DFT results

Formula	Symmetry	Method	Result
La8GeSe3S4	R-3m, No. 166	r2SCAN+rVV10	minimum lanthanum–sulfur bond distance d_min 2.94 angstrom; minimum lanthanum–germanium bond distance d_min 3.01 angstrom; minimum lanthanum–selenium bond distance d_min 3.06 angstrom
Rb2SrPuBr8	P-1	r2SCAN+U	minimum plutonium–bromine bond distance d_min 2.74 angstrom; minimum strontium–bromine bond distance d_min 2.97 angstrom; minimum rubidium–bromine bond distance d_min 3.35 angstrom